1. B<sub>2</sub>Al<sub>3</sub>P<sub>2</sub>As<sub>3</sub> (Imm2): HSE computed electronic band gap 1.11 eV